Computed values

formula; symmetry; system; method; ΔE vs. the undeformed cell [meV atom⁻¹]; tension-positive uniaxial stress [GPa]
NaLuO2; P63/mmc; -1% uniaxial strain along [1-100]; PET-OMAD-S (machine-learned potential); 1.094; -2.802